DFT results

- LaAg$_2$Al$_2$ (I4/mmm), (110) biaxial strain, ε = +1.5%: r²SCAN lowest optical phonon at the zone centre (negative if imaginary) 60.28 cm⁻¹